formula  symmetry  case  functional  result
SrLuCuS$_3$  Cmcm  -  HSE06  calculated E$_{gap}$ 2.32 eV
K$_2$Ag$_2$GeSe$_4$  Fddd  -  r2SCAN  volume per atom 28.1 Å³ per atom
ZrAgZn  P4/nmm  -  r2SCAN  ρ 8.19 g/cc; E$_{hull}$ (compound itself excluded from the hull) 110 meV per atom; E$_{coh}$ 3.45 eV/atom; N(E$_F$) 0.76 per eV per atom
Er$_2$TeS$_2$  Immm  -  r²SCAN+rVV10  volume per atom 28.8 Å³ per atom
(102)-oriented AgBiOTe surface  P4/nmm  -  r2SCAN  vacuum work function 4.02 eV
SnIrSe  P2$_1$  -  HSE06  calculated direct gap E$_g$^dir 1.31 eV; calculated E$_{gap}$ with SO coupling 1.12 eV
Cu7AuP8N16  I-4  (100) surface  r2SCAN  vacuum work function 5.39 eV
(110)-oriented cubic antiperovskite Mn$_3$InN surface  -  -  r2SCAN  vacuum work function 3.88 eV
(112)-oriented ordered Mg$_{0.8}$Cd$_{0.2}$Ag surface  P4/mmm  -  r2SCAN  surface energy per unit area 1.01 J m-2
AgCr(SO$_4$)$_2$  C2/m  neutral missing oxygen atom, at the O-rich extreme  r²SCAN+rVV10  formation energy E$_f$ 2.47 eV
Ba$_4$Zr$_3$TiO$_{12}$  P4/mmm  -  HSE06  calculated E$_{gap}$ 3.37 eV
Ta3Ru4Cu  Im-3m  (110) surface, sites: 2  RPA, on RPBE's structures  CO adsorption energy (RPA) -1.62 eV